Simulation summary

Rh1 Sr5 (space group Pnma)
functional: r2SCAN
minimum strontium–rhodium bond distance d_min: 3.01 Å

Au1 La1 S2 Se1 Sr1 (space group Cmcm)
functional: r2SCAN+rVV10
minimum gold–sulfur bond distance d_min: 2.49 Å
minimum gold–selenium bond distance d_min: 2.68 Å
minimum lanthanum–sulfur bond distance d_min: 2.92 Å
minimum strontium–selenium bond distance d_min: 3.08 Å

F7 Pu1 Tc1 (space group P2_1)
functional: r2SCAN+U
minimum technetium–fluorine bond distance d_min: 1.93 Å
minimum plutonium–fluorine bond distance d_min: 2.27 Å

Ag2 In7 La3 (space group R-3m)
functional: r2SCAN
minimum silver–indium bond distance d_min: 2.84 Å
distance between nearest indium atoms: 2.97 Å
minimum lanthanum–indium bond distance d_min: 3.51 Å
minimum lanthanum–silver bond distance d_min: 3.53 Å

F6 Fe1 Fr1 Ni1 (space group Imma)
functional: r2SCAN+U
minimum iron–fluorine bond distance d_min: 1.92 Å
minimum nickel–fluorine bond distance d_min: 1.97 Å
minimum francium–fluorine bond distance d_min: 3.10 Å

As2 Cu1 Pd7 (space group I4/mmm)
functional: r2SCAN
minimum palladium–arsenic bond distance d_min: 2.47 Å
minimum palladium–copper bond distance d_min: 2.74 Å
distance between nearest palladium atoms: 2.74 Å

Au1 Pd1 Sc1 Y1 (space group F-43m)
functional: r2SCAN
minimum scandium–palladium bond distance d_min: 2.99 Å
minimum yttrium–gold bond distance d_min: 2.99 Å
minimum yttrium–palladium bond distance d_min: 2.99 Å

Np1 O9 Rb2 Si3 (space group P6_3/m)
functional: r2SCAN+U
minimum silicon–oxygen bond distance d_min: 1.60 Å
minimum neptunium–oxygen bond distance d_min: 2.24 Å
minimum rubidium–oxygen bond distance d_min: 2.96 Å

Cl7 Fr3 Ge2 (space group I4/mmm)
functional: r2SCAN+rVV10
minimum germanium–chlorine bond distance d_min: 2.61 Å
minimum francium–chlorine bond distance d_min: 3.53 Å

Ga1 Ti2 Zn2 (space group Cmmm)
functional: r2SCAN
distance between nearest zinc atoms: 2.60 Å
distance between nearest gallium atoms: 2.76 Å
distance between nearest titanium atoms: 2.76 Å

K2 Nd1 S4 Sm1 (space group P2/m)
functional: r2SCAN+rVV10
minimum samarium–sulfur bond distance d_min: 2.82 Å
minimum neodymium–sulfur bond distance d_min: 2.85 Å
minimum potassium–sulfur bond distance d_min: 3.18 Å

I1 Na3 O6 Rb2 (space group C2/m)
functional: r2SCAN
minimum iodine–oxygen bond distance d_min: 1.88 Å
minimum sodium–oxygen bond distance d_min: 2.36 Å
minimum rubidium–oxygen bond distance d_min: 2.71 Å